Computed values

crystal; case; method; remark; result
a-HfO2, initially bare, after adding HCl at 0.8 nm⁻²; recoil ejection of HfCl from the surface, outward normal recoil of the entire HfCl group, E = 25.37 eV (5 Hf-O bonds to the substrate, Hf depth 2.21 Å from the topmost atom), 1.19 nm² lateral cell, 0 K, 1 trajectory, ejected fragment = kicked atoms + ligands carried along − any that split off; r2SCAN molecular dynamics; "may be off, as the trajectory didn't conserve energy well; a learned potential made the glass"; "force pulling the departing fragment back at t = 244.3 fs 2.20 eV/Å; force pulling the departing fragment back at t = 283.3 fs 0.62 eV/Å; force pulling the departing fragment back at t = 322.3 fs 2.99 eV/Å; force pulling the departing fragment back at t = 378.46 fs 2.29 eV/Å"
initially bare Si(100), with buckled dimers (p(2×2)), then modified (added HBr: 6.8 per nm²); recoil ejection of Br from the surface, kick along the outward normal to the Br atom, which has 1 Br-Si bond to the surface and is outermost, 1.18 nm² cell at 0 K, one trajectory after a recoil of 4.076 eV, the departing fragment being the kicked atoms with any ligands that hung on them, less any that have broken away; r2SCAN molecular dynamics; may be off, as the trajectory didn't conserve energy well; "force pulling the departing fragment back at t = 18.39 fs 1.80 eV/Å; force pulling the departing fragment back at t = 35.99 fs 2.12 eV/Å; force pulling the departing fragment back at t = 57.99 fs 2.01 eV/Å; force pulling the departing fragment back at t = 88.79 fs 0.05 eV/Å; force pulling the departing fragment back at t = 126.19 fs 2.14 eV/Å; force pulling the departing fragment back at t = 394.59 fs -0.32 eV/Å"